At the N12 level, Cr substituting for Fe in Y2FeIr4P3 in P-4m2, no. 115 (on 1 of 4 sublattice sites) (remark: doubtful) shows a DOS near E_F (about ±0.4 eV) of 0.429 states/eV per atom, a DOS spin polarization near E_F of -5.60 %, a total spin moment per cell of 5.03 μ_B and a largest atomic spin magnetic moment of 2.176 μ_B.
At the r2SCAN+SOC level, Ca3Ru4Ga4 in I-43m, no. 217 shows a DOS near E_F (about ±0.4 eV) of 0.572 states/eV per atom.
According to r2SCAN+SOC, Cl substituting for Se in Sc5CSe4 in I4/m, no. 87 (on 1 of 12 sublattice sites) has a DOS near E_F (about ±0.4 eV) of 0.481 states/eV per atom.
At the SCAN+rVV10 level, Hf substituting for Zr in ZrTa2SiC4 in P3m1, no. 156 (on 1 of 4 sublattice sites) shows a DOS near E_F (about ±0.4 eV) of 0.419 states/eV per atom.
At the r2SCAN+SOC level, Zr substituting for Hf (next to 12 Al, 1 Hf and 3 Ti) in Hf3TiAl8 in R3m, no. 160 (on 1 of 12 sublattice sites) shows a DOS near E_F (about ±0.4 eV) of 0.355 states/eV per atom.
At the r2SCAN level, TaMoN in P4/nmm, no. 129 shows a DOS near E_F (about ±0.4 eV) of 0.273 states/eV per atom.
At the r2SCAN level, C substituting for N (site 2 of 8) in Hf2ZrTi5N8 in R3m, no. 160 (4.17% C-doped) shows a DOS near E_F (about ±0.4 eV) of 0.371 states/eV per atom.
According to r2SCAN, Sr8BiSb5 in I-4, no. 82 has a DOS near E_F (about ±0.4 eV) of 0.735 states/eV per atom.
According to TM, S substituting for C in Cr23C6 in Fm-3m (1 in 6) has a DOS near E_F (about ±0.4 eV) of 0.892 states/eV per atom.
According to HSE06, a neutral Hf vacancy in HfPtGe in P31m (27-atom cell) has a DOS near E_F (about ±0.4 eV) of 0.289 states/eV per atom.
According to PBEsol, Cs2WSBr5 in I4mm, no. 107 (remark: doubtful: the average over energy may be far from the value at the Fermi level itself, and can even change the other way) has a DOS near E_F (about ±0.4 eV) of 0.465 states/eV per atom.
According to mBEEF, Pb substituting for Ti (site 2 of 2) in Ti4MnSe8 in R-3m, no. 166 (on 1 of 16 sublattice sites) has a DOS near E_F (about ±0.4 eV) of 0.316 states/eV per atom and a largest atomic spin magnetic moment of 4.414 μ_B.
At the HSE06 level, Sn substituting for Sb (site 2 of 2) in Y5ScSb6 in C2/m, no. 12 (on 1 of 18 sublattice sites) shows a DOS near E_F (about ±0.4 eV) of 0.140 states/eV per atom.
At the PBEsol level, a neutral Co-on-Mn antisite (site 2 of 2) in Mn6IrCo in P-6m2, no. 187 (calculated in a cell of 24 atoms) shows a DOS near E_F (about ±0.4 eV) of 1.072 states/eV per atom.
At the WC level, Lu substituting for Nb (7-fold site) in Nb5Te4 in I4/m, no. 87 (on 1 of 15 sublattice sites) (remark: doubtful: the cells may differ in a second way, such as a distortion that only some of them made, so their differences needn't come from the stated change) shows a DOS near E_F (about ±0.4 eV) of 0.495 states/eV per atom.
According to r2SCAN, a neutral vacant Pd site (next to 3 Cu, 1 Ni and 8 Pd) in Pd6NiCu in C2/m, no. 12 (calculated in a cell of 32 atoms) has a DOS near E_F (about ±0.4 eV) of 1.048 states/eV per atom, a DOS spin polarization near E_F of -33.03 % and a largest atomic spin magnetic moment of 1.245 μ_B.
According to PBEsol, a neutral Y-on-Al antisite in YSc2AlC in P4/mmm (30-atom cell) has a DOS near E_F (about ±0.4 eV) of 0.612 states/eV per atom.
At the HSE06 level, Sb substituting for Sn (site 2 of 2) in NbPd12Sn3 in P4/mmm, no. 123 (on 1 of 6 sublattice sites) shows a DOS near E_F (about ±0.4 eV) of 0.299 states/eV per atom.
At the TM level, In substituting for Sn (site 3 of 3) in NbSn3S7Se in P3m1, no. 156 (on 1 of 9 sublattice sites) shows a DOS near E_F (about ±0.4 eV) of 0.352 states/eV per atom.
At the OFR2 level, a neutral P interstitial in Zr3Pd4P4 in Immm, no. 71 (calculated in a cell of 33 atoms) (remark: doubtful: the cell, or its vacuum, may be too small for this result) shows a DOS near E_F (about ±0.4 eV) of 0.385 states/eV per atom.
At the r2SCAN-L level, Nb6InS8 in P3 shows a DOS near E_F (about ±0.4 eV) of 0.320 states/eV per atom.
At the HSE06 level, In substituting for Al in BaSrPdAl in R3m (1 in 7) shows a DOS near E_F (about ±0.4 eV) of 0.749 states/eV per atom.
At the PBEsol level, B substituting for Si (next to 6 Si) in GeSi7 in R-3m, no. 166 (on 1 of 28 sublattice sites) shows a DOS near E_F (about ±0.4 eV) of 0.473 states/eV per atom.
According to HISS, a neutral vacant Ir site (site 1 of 3) in La2Ir4ZnGe3 in P-4m2, no. 115 (calculated in a cell of 30 atoms) has a DOS near E_F (about ±0.4 eV) of 0.417 states/eV per atom.
At the PBEsol level, Al substituting for Zn in Cu4Zn3 in R-3, no. 148 (on 1 of 12 sublattice sites) shows a DOS near E_F (about ±0.4 eV) of 0.266 states/eV per atom.
At the r2SCAN+SOC level, Nb substituting for Ta (site 5 of 5) in Ta5C2N3 in Cm, no. 8 (on 1 of 15 sublattice sites) shows a DOS near E_F (about ±0.4 eV) of 0.448 states/eV per atom.
According to r2SCAN+SOC, Sr2CaPt4Ga3 in P-4m2, no. 115 has a DOS near E_F (about ±0.4 eV) of 0.461 states/eV per atom.
According to AM05, a neutral vacant Cr site in CrAl2 in Cmcm, no. 63 (calculated in a cell of 48 atoms) has a DOS near E_F (about ±0.4 eV) of 0.524 states/eV per atom, a DOS spin polarization near E_F of -4.04 %, a total spin moment per cell of 2.502 μ_B and a largest atomic spin magnetic moment of 2.044 μ_B.
At the r2SCAN level, a neutral vacant Ni site (site 1 of 4) in Mn2CoPt2Ni11 in Pmmm, no. 47 (calculated in a cell of 32 atoms) shows a DOS near E_F (about ±0.4 eV) of 0.866 states/eV per atom, a DOS spin polarization near E_F of -59.21 %, a total spin moment per cell of 36.07 μ_B and a largest atomic spin magnetic moment of 3.811 μ_B.
At the r2SCAN level, Zn substituting for Ni in Zr2Pt3NiSi4 in P-4m2, no. 115 (on 1 of 4 sublattice sites) shows a DOS near E_F (about ±0.4 eV) of 0.322 states/eV per atom.
At the AM05 level, LaGe3 in R-3m shows a DOS near E_F (about ±0.4 eV) of 0.483 states/eV per atom.
At the PBEsol level, a neutral vacant Sr site in Sr2TiRuO6 in Fm-3m, no. 225 (calculated in a cell of 40 atoms) shows a DOS near E_F (about ±0.4 eV) of 0.361 states/eV per atom, a DOS spin polarization near E_F of -9.72 %, a total spin moment per cell of 7.272 μ_B and a largest atomic spin magnetic moment of 1.009 μ_B.